DFT results

When CoY₆Te₂ (Amm2) is calculated with r²SCAN+rVV10, the elastic constant (C11) is 95.8 GPa, the elastic constant (C12) is 44.7 GPa, the elastic constant (C13) is 32.2 GPa, the elastic constant (C22) is 89.2 GPa, the elastic constant (C23) is 47.7 GPa and the elastic constant (C33) is 101 GPa.